Simulation summary

Calculations on YIrAl [Pnma] with DFT (r2SCAN) yield a B0 of 130 GPa.

Calculations on schiavinatoite (BNbO4) with r2SCAN+rVV10 yield a B0 of 286 GPa.

With r2SCAN+rVV10, we obtain for AgSn3Te4 [P2/c] a B0 of 52 GPa.

Calculations on Ni6PbY12 [Im-3] with DFT (r2SCAN) yield a B0 of 60 GPa.

With r2SCAN+rVV10, we obtain for CaSn3Te4 [P4/mmm] a B0 of 45 GPa.

With r2SCAN+rVV10, we obtain for Nb3Tc2 [P4/mmm] a B0 of 238 GPa.

Calculations on Al4O8Si [C2/m] with DFT (r2SCAN) yield a B0 of 204 GPa. When Al4O8Si (mullite, Pbam) is measured, the bulk modulus is 167.5 GPa (single crystal, 298 K, derived from single-crystal elastic constants, resonant ultrasound spectroscopy).

Calculations on Cl4Li2Pd [Cmce] with DFT (r2SCAN) yield a B0 of 25 GPa.

With DFT (r2SCAN), we obtain for LaIn5 [Immm] a B0 of 51 GPa.

Calculations on AlSc2 [P63/mmc] with DFT (r2SCAN) yield a B0 of 74 GPa.

Calculations on BCoFe [Fmmm] with DFT (r2SCAN) yield a B0 of 263 GPa.

Calculations on Mg3PdY [P21/m] with DFT (r2SCAN) yield a B0 of 54 GPa.